Simulation summary

monoclinic bismuth pyrotitanate (Cc, no. 9) by r2SCANh -> electronic permittivity 5.94, lowest optical vibration at Γ 29 cm⁻¹, highest vibration at Γ, with the longitudinal shift 827 cm⁻¹
hexagonal scandium tantalum rhenium carbide Sc2TaReC4 (P63/mmc, no. 194) by DFT (r2SCAN) -> volume 11.2 Å³/atom
monoclinic gadolinium cobalt iridium boride Gd2CoIrB4 (P21/m, no. 11), temperature: 300 by hybrid DFT (HSE06) -> share of the heat-carrying phonons' scattering that is by four-phonon collisions at 300 K by the Boltzmann equation in HSE06 2.6 %, free path beyond which half of the heat is carried at 300 K by the Boltzmann equation in HSE06 111.0 nm
orthorhombic lutetium vanadium tungsten oxide LuVWO6 (Pna21, no. 33) by r2SCAN+U -> bulk modulus 181 GPa
orthorhombic intermetallic Ag2Hg (Immm, no. 71) by DFT (r2SCAN) -> bulk modulus 87 GPa
CoAl3O6 (R3) by r2SCAN+U -> formation energy -2.83 eV/atom
orthorhombic barium aluminum antimonide Ba3AlSb3 (Cmce, no. 64) by an optimally tuned hybrid (PBE-based, with a spin-orbit correction) -> calculated excess of the least direct gap over the band gap, by the optimally tuned hybrid 0.00 eV
monoclinic lead tin oxide PbSn3O8 (P2/m, no. 10) by r2SCAN+rVV10 -> net magnetic moment 0.00 μB/atom
tetragonal Mo2TaB3O12 (I41/amd, no. 141) by r2SCAN+U -> volume 8.9 Å³/atom
nickeline (nickel monoarsenide) (P63/mmc, no. 194) by DFT (r2SCAN) -> net magnetic moment 0.00 μB/atom
Ag3Au3Ge10P12 (C2) by strained cells' levels (r2SCAN, without spin-orbit coupling) -> electrons' deformation potential 1.9 eV
rhombohedral magnesium zirconium trioxide (R3c, no. 161) by DFT (r2SCAN) -> share of the positive part of the expansion at 300 K that modes with a negative Grüneisen parameter cancel, by r2SCAN 1 %, mean linear thermal expansion at 300 K in the full quasi-harmonic approximation by r2SCAN 8.1 10⁻⁶/K
tetragonal intermetallic Zr2Nb4Pb (I4/mmm, no. 139) by anisotropic Eliashberg theory in r2SCAN -> superconducting temperature by anisotropic Eliashberg theory in r2SCAN 7.5 K
monoclinic PtSi2As2 (P21/c, no. 14) by DFT (r2SCAN) -> volume 18.4 Å³/atom
rhombohedral cadmium metatitanate (R3c, no. 161), (10-10) surface by DFT (r2SCAN) -> surface energy 1.23 J/m2
MgGa2Te2Se2 (C2) by r2SCAN+rVV10 -> formation energy -0.74 eV/atom